Crystal & Symmetry & Theory & Remark & Enthalpy of formation [eV per atom] \\
\hline
CuPt-ordered InGaAs$_{2}$ & - & PBE+D3(BJ) & doubtful: it includes the strain energy of another functional's geometry & -0.21 \\
Ge$_{5}$Si$_{3}$ & P3m1, trigonal & PET-OMat-S (machine-learned potential) & - & 0.02 \\
hexagonal antiperovskite LiBa$_{3}$N & - & r2SCAN & - & -0.39 \\
NbTaMo2 & P4/mmm & PBEsol & - & -0.16 \\
Ge$_{2}$SSe & Pmm2, orthorhombic & revPBE & doubtful: it includes the strain energy of another functional's geometry & -0.16 \\
Pb$_{2}$TiSnO$_{6}$ & Pmm2, orthorhombic & revTPSS & doubtful: it includes the strain energy of another functional's geometry & -1.92 \\
TaNbP$_{2}$ & P-6, hexagonal & r2SCAN & - & -0.51 \\
VPF & Cmmm, orthorhombic & PBEsol & not the ground state & -1.17 \\